According to r2SCAN+D3(BJ), Zr2HfS4Se2 [Cm] (remark: doubtful) has a directionally averaged hole effective mass (harmonic mean) of 0.492 m_0.
According to r2SCAN, Cd8S6TeSe [Pm] (on the lattice of Hg8S6TeSe) has a directionally averaged hole effective mass (harmonic mean) of 0.380 m_0 and a median optical transition energy of 5.557 eV.
According to LMBJ, baddeleyite-type hafnium oxide (+4.5% shear strain between [010] and [001]) (remark: doubtful) has a directionally averaged hole effective mass (harmonic mean) of 2.696 m_0.
At the PBEsol level, Cs2SrF4 [I4/mmm] (remark: doubtful) shows a directionally averaged hole effective mass (harmonic mean) of 3.643 m_0.
According to PBEsol, Na2Ta2Se3S [P3m1] (+1% biaxial strain in the (0001) plane) has a directionally averaged hole effective mass (harmonic mean) of 0.693 m_0, a strain energy of 1.887 meV atom⁻¹ and an average in-plane stress (σxx + σyy)/2 (tensile > 0) of 1.685 GPa.
According to r2SCAN, YAgSe2 [P-42_1m] has a directionally averaged hole effective mass (harmonic mean) of 0.556 m_0.
At the PBEsol level, Na2Ba2UO2S4 [P-1] (+2.4% uniaxial strain along [001]) shows a directionally averaged hole effective mass (harmonic mean) of 1.431 m_0, a strain energy of 1.674 meV atom⁻¹ and a longitudinal stress in uniaxial tension (+) or compression (−) of 1.002 GPa.
According to r2SCAN, barium platinate (BaPtO3) [Cmcm] has a directionally averaged hole effective mass (harmonic mean) of 1.718 m_0, an arithmetic mean of the Voigt and Reuss shear moduli of 65.25 GPa, a polycrystalline Young's modulus (Hill) of 171.5 GPa, a ν (Hill average) of 0.314 and a polycrystalline longitudinal sound velocity of 5.124 km s⁻¹.